Computed values

At the GGA-PBEsol level, Au2Ag2GaSn7 (P1) (two widely spaced dopants) shows a D(E) averaged from about 0.4 eV below to about 0.4 eV above EF of 0.428 states/eV per atom and a binding energy Eb of the defect pair (negative for attraction) of -0.032 eV.
According to HSE, MgBeSi2As3P (P1) has a ΔEf of -0.34 eV/atom.
According to r²SCAN, Au substituting for Ni in IrNi (R-3m) (1 in 16) has a substitution energy of 0.95 eV.
When LiTaO3 (R3c) is measured, a = 5.15, c = 13.77 Å (hexagonal, single crystal). According to GGA-PBEsol, ferroelectric lithium metatantalate (R3c) has a lattice parameter along the a axis of 5.139 Å and a unit-cell parameter c of 13.77 Å.
According to SevenNet-0 (machine-learned potential), WFe2Al (P4/mmm) has a second-order elastic constant C44 of 55.60 GPa, a νH of 0.424, an isotropic aggregate VP of 4.444 km/s, an aggregate shear-wave velocity VS of 1.613 km/s and a Debye temperature from elastic constants of 231.5 K.
At the PBEsol+D3(BJ) level, a neutral P vacancy (next to 3 Ga and 1 In) in In2Ga3P2Sb3 (Cm) (30-atom cell, from the pure elements) (remark: doubtful: it includes the strain energy of another functional's geometry) shows an E_form of 2.28 eV.
At the HISS+SOC level, La2AuGe (Fm-3m) shows a theoretical energy band gap of 0.00 eV.
According to GGA-PBEsol, a neutral Mo antisite on the Nb site in NbW4Mo5 (P4/mmm) (pure-element reservoirs, 40-atom supercell) has an E_form of 0.33 eV.
At the r2SCAN+D3(BJ) level, Sb substituting for S (site 3 of 3) in a sheet of Pt2S3Se (substitution level 1/18) shows a theoretical largest gap near EF of 1.496 eV and a theoretical electronic gap between occupied and empty levels of 0.000 eV.
According to r²SCAN, a Sc2TeS(11-20) slab (R3m) (t_film = 7.5 Å) has an E_surf of 0.97 J/m2.
According to PET-MAD-S 1.6 (machine-learned potential), SrPb2Te2Se (Immm) has a ΔEf of -1.09 eV/atom.
According to HSE, a Sr3MgIn2(110) slab (P4/mmm) (t_film = 8.6 Å) has a WF of 3.11 eV.